ZnBeSe2 in #156 was studied in PBE+D3(BJ), where its atomic volume equals 19.6 Å3/atom.